First-principles data

According to r²SCAN+rVV10, a short-circuited NiAl/KNbO$_3$/NiAl (001) heterostructure with Ni-terminated NiAl and with KNbO$_3$ in the tetragonal P4mm phase (17 cation planes thick, ending in NbO2, CsCl-type NiAl strained to fit the film, abrupt single-domain model, at the interface that the polarization points toward) (remark: not checked against measurements) has a number of contacts per unit area between film Nb and electrode Al atoms of 6.3 per nm², a shortest distance from a film niobium atom to an electrode aluminum atom of 3.23 Å and an interatomic distance averaged over Nb(film)···Al(electrode) contacts of 3.23 Å.